DFT results

| formula | symmetry | case | functional | remark | result |
|---|---|---|---|---|---|
| methylated amorphous SiO$_{2}$ with 2.8 Si-CH$_{3}$/nm² and 1.4 OH/nm² (model of SiOCH) | - | reaction O-H* + Si(OH)(OtBu)3 → O-Si(OH)(OtBu)2* + tBuOH (Si(OH)(OtBu)3 = tris(tert-butoxy)(hydroxy)silane), supercell area of 1.45 nm² | rev-vdW-DF2//r2SCAN+rVV10 | not checked against measurements; one patch of a glass that a learned potential made; the slab may have a lower form | reaction energy (from the separated reactants to the adsorbed products) -0.97 eV; reaction energy (from the separated reactants to the separated products) -0.49 eV; reaction energy (from the separated reactants to the separated products, with the surface annealed) -0.65 eV; desorption energy of the gaseous product 0.48 eV |
| N_O in amorphous In-Ga-Zn-O (In:Ga:Zn = 4:2:3) | - | O site, originally CN = 3 with r(O–In) = 2.05, 2.10, 2.11 Å, E$_{C}$ − E$_{F}$ = 0, w.r.t. ½N$_{2}$ and ½O$_{2}$ | HSE06 (relaxed in HSE06) | a learned potential made the glass; not checked against measurements, and a related check on crystals missed; one site in one model | formation energy (charge +1) 5.59 eV; formation energy (charge 0) 4.48 eV; formation energy (charge -1) 4.30 eV |
| Nb$_{2}$O$_{5}$ with an amorphous structure | - | one Ne atom, at rest in the lowest-energy site of one cell, centered 2.77 Å from the nearest atom of the pristine glass, shortest contact Ne–O 2.82 Å | r2SCAN+rVV10 | a learned potential made the glass | Bader charge of Ne -0.02 e; largest displacement of an atom of the glass 0.05 Å; strain energy of the glass 0.00 eV |
| HfO2 | Pca21 | Mo on Hf's site | HSE06 | - | distance from the Mo atom to its nearest neighbour, O (charge +2) 1.77 Å; displacement of the Mo atom from the lattice site (charge +2) 0.03 Å; distance from the Mo atom to its nearest neighbour, O (charge +1) 1.90 Å; displacement of the Mo atom from the lattice site (charge +1) 0.04 Å; distance from the Mo atom to its nearest neighbour, O (charge 0) 2.03 Å; displacement of the Mo atom from the lattice site (charge 0) 0.05 Å |